{"formula": "Na3YCl6", "sg": "R-3", "case": "(11-20) surface, 3.5 Å film", "xc": "GGA-PBEsol", "average nearest-neighbor distance ⟨dNN⟩ [Å]": 2.636, "slab thickness d between the centres of the outermost atoms [Å]": 5.061, "minimum atomic pair distance r_min [Å]": 2.588}
{"formula": "(110) tetragonal TiNiCu surface", "sg": "I4mm", "case": "t_film = 4.4 Å", "xc": "GGA-PBE", "average nearest-neighbor distance ⟨dNN⟩ [Å]": 2.390, "slab thickness d between the centres of the outermost atoms [Å]": 2.210, "minimum atomic pair distance r_min [Å]": 2.351}
{"formula": "(10-10) rhombohedral ordered Zr0.5Hf0.5C surface", "sg": "R-3m", "case": "t_film = 3.8 Å", "xc": "r²SCAN", "average nearest-neighbor distance ⟨dNN⟩ [Å]": 2.162, "slab thickness d between the centres of the outermost atoms [Å]": 2.324, "minimum atomic pair distance r_min [Å]": 2.138}
{"formula": "(110) tetragonal CrAu4 surface", "sg": "I4/m", "case": "t_film = 9.2 Å", "xc": "GGA-PBE", "average nearest-neighbor distance ⟨dNN⟩ [Å]": 2.819, "slab thickness d between the centres of the outermost atoms [Å]": 8.064, "minimum atomic pair distance r_min [Å]": 2.775}
{"formula": "(010) orthorhombic PtNiGe2 surface", "sg": "Pmc21", "case": "t_film = 12.1 Å", "xc": "GGA-PBE", "average nearest-neighbor distance ⟨dNN⟩ [Å]": 2.422, "slab thickness d between the centres of the outermost atoms [Å]": 10.68, "minimum atomic pair distance r_min [Å]": 2.397}
{"formula": "RhCo", "case": "(001) film, ~8 Å slab cut parallel to {10-11} of the hexagonal parent structure, with Ru occupying the outermost Co sites", "xc": "GGA-PBEsol", "average nearest-neighbor distance ⟨dNN⟩ [Å]": 2.522, "thickness t measured between outermost atomic centres [Å]": 6.308, "nearest-neighbor distance between a substituted site and the rest of the film [Å]": 2.506}
{"formula": "(10-10) trigonal Ti2CrN3 surface", "sg": "P-3m1", "case": "t_film = 10.3 Å", "xc": "GGA-PBEsol", "average nearest-neighbor distance ⟨dNN⟩ [Å]": 1.957, "slab thickness d between the centres of the outermost atoms [Å]": 9.195, "minimum atomic pair distance r_min [Å]": 1.770}
{"formula": "(101) β-BaZn2As2 surface", "sg": "I4/mmm", "case": "t_film = 3.9 Å", "xc": "GGA-PBEsol", "average nearest-neighbor distance ⟨dNN⟩ [Å]": 2.579, "slab thickness d between the centres of the outermost atoms [Å]": 2.457, "minimum atomic pair distance r_min [Å]": 2.427}